Calculated properties

[r2SCAN+U] CaUSi2O7 [C2, monoclinic]: nearest neighbours (Si–O) = 1.63 Å, nearest neighbours (U–O) = 2.25 Å, nearest neighbours (Ca–O) = 2.31 Å
[r2SCAN+U] Li4Mn3Fe3Te2O16 [Cm, monoclinic]: energy above hull = 33 meV/atom, density = 4.83 g/cm³, formation energy with spin-orbit coupling = -1.801 eV/atom
[r2SCAN] NaSrAmWO6 [Cm, monoclinic]: electrons per atom (filled shells, O 2p) = 4.9, band centre from the valence band top (filled shells, O 2p) = -3.45 eV
[r2SCAN] Zr2NiSb2 [P6_3/mmc, hexagonal]: nearest neighbours (Ni–Sb) = 2.44 Å, nearest neighbours (Zr–Sb) = 2.90 Å